ordered RbO2I0.75Cl0.25 (No. 44) / HSE / density: 4.154 g/cm³ / average nearest-neighbor distance: 2.082 Å / cell parameter a: 6.556 Å / b lattice parameter: 16.32 Å / c: 6.619 Å / mean interatomic distance between chlorine and its 2 nearest neighbouring atoms: 1.555 Å
Y3Ca5S8 (No. 166), point defect Hf_Ca (site 1 of 3), site fraction 1/10 / r²SCAN+SOC / electronic DOS in a window of about ±0.4 eV centered on the Fermi energy: 0.337 states/eV per atom
Cs2As2P (No. 69) / vdW-DF3-opt1 / formation energy per atom: -0.49 eV per atom
SnGe5 (P21/m), (001) surface, 10.1 Å film, hydrogen-capped / r²SCAN / surface energy γ relative to the bulk crystal and gas-phase H2: 0.292 J/m^2